According to r²SCAN, Ni2PtCo3Mn2 [Cmmm, orthorhombic] has a net spin moment of 1.84 Bohr magnetons per atom.